Calculated properties

## Al2Au [Fm-3m, #225], interstitial phosphorus (P_i) diffusion, P on an Au site with the Au atom pushed out at rest, highest saddle for 3D diffusion, P coordinated by 3 Al and 3 Au, host Al displaced from lattice sites
r2SCAN meta-GGA results
shortest P-Al distance: 2.28 Å
shortest P-Au distance: 2.40 Å
distance of P from the nearest ideal Al site (a vacated one): 0.94 Å